Simulation summary

| Crystal | System | Method | Shortest bond from adsorbate C to surface Ir [Å] | C-H bond length within the adsorbate [Å] | C-O bond length within the adsorbate [Å] | O-H bond length within the adsorbate [Å] |
|---|---|---|---|---|---|---|
| CHOH on MeCp-covered Ir(111) (MeCp coverage 1.9 nm⁻²) | cell cross-section 1.61 nm^2 | rev-vdW-DF2 | 1.90 | 1.10 | 1.32 | 1.00 |